First-principles data

Ag₃In₂ (P3̄m1) / r2SCAN / energy of formation: 0.1 eV/atom
Pr4Ge2I3 (P-3m1) / rev-vdW-DF2 / energy of formation: -1.2 eV/atom
ordered In₀.₇₅Al₀.₂₅P (P4̄3m) / r2SCAN / energy of formation: -0.5 eV/atom
AgAsSe₂ (R3̄m) / r2SCAN+rVV10 / energy of formation: -0.1 eV/atom; vs experiment: AgAsSe2 (phase not stated): formation enthalpy -0.141 eV/atom (298 K, EMF)